formula & symmetry & system & method & remark & result \\
\hline
Ir(100): Ir(C$_2$H$_4$)$_2$(acac)* -> Ir(C$_2$H$_4$)$_2$* + acac* & - & acac: acetylacetonate & harmonic transition-state theory on RPBE//rev-vdW-DF2 & it probably has a faster way to split; DFT didn't follow the whole path & log₁₀ of the forward rate constant k$_f$ (s⁻¹) at 200 °C 11.5; log₁₀ of the forward rate constant k$_f$ (s⁻¹) at 300 °C 11.9; log₁₀ of the forward rate constant k$_f$ (s⁻¹) at 400 °C 12.1; log10 of the reactive sticking coefficient at 300 °C -2.0 \\
4H-carborundum & P6$_3$mc & pair made of a vanadium atom occupying a Si lattice site and a Ga atom occupying a Si lattice site, most stable geometry for each charge state & HSE06 & not checked against measurements & (0/-1) charge transition level above the VBM at -1.5% hydrostatic volume change 1.613 eV; (0/-1) charge transition level above the VBM at +1.5% hydrostatic volume change 1.517 eV; ε(0/-1) − E$_{VBM}$ at -2% biaxial (001) strain 1.604 eV; ε(0/-1) − E$_{VBM}$ at +2% biaxial (001) strain 1.359 eV; (0/-1) charge transition level above the VBM at -1% strain under uniaxial stress along [100], most favorable defect orientation 1.513 eV; (0/-1) charge transition level above the VBM at +1% strain under uniaxial stress along [100], most favorable defect orientation 1.506 eV \\